Calculated properties

According to r2SCAN, Ta2Au2Ge (P2_1/m, monoclinic) has a volume per atom of 17.1 Å³/atom.

At the r2SCAN+U level, Ho2Cr2O7 (I41/a) shows a volume per atom of 11.0 Å³/atom.

At the r2SCAN level, SrTiO (C2/m, monoclinic) shows a formation energy from the elements of -1.93 eV per atom.

At the r2SCAN level, Y9Sb7O24 (R3m, rhombohedral) shows a formation energy from the elements of -2.83 eV per atom.

According to r2SCAN+rVV10, Be4AlC2N (P6_3mc, hexagonal) has a volume per atom of 7.7 Å³/atom.

At the PBEsol level, the W2MnB4 (015) surface (Immm, orthorhombic) shows a work function Φ of 5.02 eV.

At the r2SCAN level, ZnScN (I4/mmm, tetragonal) shows a calculated density of 5.02 g cm⁻³, a decomposition energy ΔE_d (compound minus competing phases) of 287 meV/atom, an atomization energy per atom of 4.60 eV per atom and a density of states at the Fermi energy of 0.13 per eV per atom.

According to r2SCAN+rVV10, Mg2TiO3(SeO3) (R-3, rhombohedral) (no spin) has a calculated density of 3.89 g cm⁻³ and an atomization energy per atom of 5.37 eV per atom.

At the r2SCAN+U level, CuPdO2 (P4_2/mmc, tetragonal) shows a volume per atom of 11.7 Å³/atom.

At the AFQMC on cohesion (with the RPA's size correction) level, Na2AuAs (Cmcm, orthorhombic) shows an AFQMC cohesive energy of 2.70 eV per atom and a ratio of the correlation contribution to the total cohesive energy of 53 %.

According to r2SCAN+rVV10, In5As4P (R3m, rhombohedral) has a magnetic moment per atom of 0.00 Bohr magnetons per atom.

At the r2SCAN level, V7Mn8Si (R3m) shows a bulk elastic modulus of 96 GPa.

At the r2SCAN level, the Zr3MnRuAlO (210) surface (F-43m, cubic) shows a specific surface energy of 2.15 J m⁻².

According to AFQMC on cohesion (with the RPA's size correction), Li3BaCuTe3 (Pmm2, orthorhombic) has an AFQMC cohesive energy of 3.37 eV per atom and a ratio of the correlation contribution to the total cohesive energy of 36 %.

According to r2SCAN, SrSc2TiS6 (Cm, monoclinic) (no spin) has a volume per atom of 21.1 Å³/atom.

According to r2SCAN, CaSn(CO3)2 (P2_1/c, monoclinic) has a formation energy from the elements of -1.90 eV per atom.